[ωB97X-D3(BJ)] gaseous SiH3O, name: siloxy radical: shortest Si–H bond length = 1.482 Å, longest Si–H bond length = 1.487 Å, Si–O distance = 1.668 Å
[ωB97X-D3(BJ)] gaseous NSi2H6⁻, singlet, anion of: disilylaminyl radical: shortest Si–H bond length = 1.510 Å, longest Si–H bond length = 1.518 Å, internuclear distance of the Si–N bond = 1.645 Å